First-principles data

compound & system & method & remark & result \\
\hline
CH3CHOH on acac-precovered Ru(0001) (2.5 acac/nm²) & 1.59 nm² cell, acac: acetylacetonate & rev-vdW-DF2 & this method missed its lab check on clean surfaces & formation energy (against CH4(g), H2O(g) and H2(g)) 1.48 eV \\
α-cristobalite SiO2(101) slab bearing 4.9 single silanols (≡Si-OH) per square nanometer of surface & band of the Ru-C stretch of CH bonded to two C and Ru (2 modes per cell) at the reacting site before the step O-Ru(EtCp)* + N2H4 → O-Ru(NHNH2)* + EtCpH (earlier: Ru(EtCp)(dmpd) binds at O-H and loses dmpd as Hdmpd; dmpd = 2,4-dimethylpentadienyl), lateral cell size 1.6 nm² & rev-vdW-DF2 & not checked against measurements; less sure, as it couples to atoms that were held & infrared intensity (per cell, field normal to the surface) 7.7 km/mol \\